First-principles data

Formula, Symmetry, Case, Functional, Remark, Result, expt.
tetragonal InScCu2O2Te2, P4mm, -, HSEsol, -, calculated band gap 0.0 eV, -
hexagonal MoRhP, P-62m, -, LDA, -, N(E) within ~0.2 eV of EF 0.464 states/eV per atom, -
tetragonal Mo3W2Ru, P4/mmm, -, HSE06, -, N(E) within ~0.2 eV of EF 0.674 states/eV per atom, -
cubic HfPtRhIn, F-43m, -, rSCAN, -, calculated band gap 0.0 eV, -
tetragonal Zr2PdCu, P4/mmm, -, PBEsol, -, θD from the mean sound velocity 233.1 K, -
monoclinic Ga4Sn, C2/m, -, HSE06, -, N(E) within ~0.2 eV of EF 0.305 states/eV per atom, -
monoclinic ZrHfSe2Te2, P2/m, -, rVV10, -, cell volume per atom 29 Å^3/atom, -
hexagonal disodium hexafluorozirconate, P-62m, -, r2SCAN, doubtful, hole eff. mass (directional harmonic avg.) 5.108 m_0, -
rhombohedral CGeSi3, R3m, -, r2SCAN, -, ΔEf 0.4 eV per atom, -
orthorhombic In3NAs2, Imm2, -, HISS, -, calculated band gap 0.0 eV, -
ZrSn2S4Se2, P3m1, +3% uniaxial strain along [11-20], r2SCAN+D3(BJ), -, unit cell dimension a 3.719 Å; length of lattice vector c 17.87 Å; theoretical density 4.686 g cm⁻³; ⟨dNN⟩ 2.584 Å; minimum first-shell distance around Se 2.662 Å; maximum distance from Se to its first-shell neighbors 2.711 Å, -
CoNi2Al3, P-3m1, -, HSE06, -, ΔEf -0.6 eV per atom, -
tetragonal BaPbO3, I4/mcm, "+2% biaxial strain in the (100) plane, other dimensions held", HSE06, -, calculated band gap 0.3 eV, -
tetragonal Sr2NbO4, I4/mmm, +1% uniaxial deformation along [110], r2SCAN, -, "N(E) within ~0.2 eV of EF 0.420 states/eV per atom; ΔE vs. the undeformed cell 0.623 meV/atom; σ (uniaxial, tension positive) 1.333 GPa", -
tetragonal Pt2NiGa, P4/mmm, -, LDA, -, cell volume per atom 13 Å^3/atom, -
P2S3, Pnma, -, rev-vdW-DF2, doubtful: it includes the strain energy of another functional's geometry, ΔEf -0.1 eV per atom, "P2S3 (phase not stated): formation enthalpy = -19.2 kcal/mol, or -0.167 eV/atom (relative to white phosphorus)"